Calculated properties

Q: What does vdW-DF-cx give for a neutral Ca vacancy (site 2 of 2) in Ca2Au2PSb (space group P3m1) (24-atom cell, from the pure elements) (remark: doubtful: it includes the strain energy of another functional's geometry)?
A: The formation energy E$_{f}$ is 3.00 eV.